First-principles data

r2SCAN gives Cs4RhO5 (space group I4) (remark: the magnetic order is undecided) a net spin moment of 0.30 μB per atom. r2SCAN predicts that YZrPd6 (113) (space group P4/mmm, No. 123) has an E_surf of 1.80 J/m². r2SCAN predicts that Sr2AlSbO6 (space group Fm-3m, No. 225) has a net spin moment of 0.00 μB per atom. r2SCAN+rVV10 gives Sr3Bi2O (space group Cmcm) a bulk modulus B0 of 39 GPa.